Computed values

- YPd5Ag2 (I4/mmm): DFT-r2SCAN unscreened Drude plasma frequency ħω_p 4.02 eV, lowest plasmon energy ħω_pl 8.06 eV, plasmonic quality factor −ε1/ε2 at 633 nm 0.10, αs (opaque sample) 42 %, visible transmittance T_vis at a film thickness of 10 nm 23 %, width of the hyperbolic region 0.00 eV
- Sr2Pd4ZnAs3 (P-4m2): DFT-r2SCAN elastic tensor component C11 143 GPa, elastic tensor component C12 46.1 GPa, elastic tensor component C13 85.0 GPa, elastic tensor component C33 130 GPa, elastic tensor component C44 34.5 GPa, elastic tensor component C66 19.6 GPa
- CsZn2UCl8 (R-3): r2SCAN+U formation energy per atom -1.82 eV per atom
- MoCrPt6 (P4/mmm): DFT-r2SCAN saturation magnetic polarisation Js 0.45 T, spin polarization at the Fermi level 49 %
- LaZn2Sn2 (I4/mmm): DFT-r2SCAN average QTAIM charge of La 1.44 e, average QTAIM charge of Zn 0.00 e, average QTAIM charge of Sn -0.71 e
- Rb2LiBrF6 (Pmmn): DFT-r2SCAN cell volume per atom 16.5 A^3/atom
- NbPt5Zn4 (P4/mmm): DFT-r2SCAN modulus of rigidity (G) 79.9 GPa, Young's modulus 212 GPa, Poisson ratio (ν) 0.33, ρ 15.2 g/cm^3, bulk modulus B 204 GPa, universal anisotropy factor AU 0.62
- Tl2Sn3Se6 (C2/m): r2SCAN+rVV10 closest Sn–Se contact distance 2.75 Å, closest Tl–Se contact distance 3.18 Å